With transition-state theory on rev-vdW-DF2//r2SCAN+rVV10, we obtain for the reaction Mo(CO)6 → MoC6O6* (in which its C bonds to the surface's O) on bare a-HfO₂ (1.19 nm² surface unit cell, gas-phase pressure of 10 Pa) (remark: this method missed its lab check on sticking probabilities; one patch of a glass that a learned potential made) a log10 of the first-order rate constant for reaction of the adsorbed species, in s⁻¹, at 250 °C of 8.4.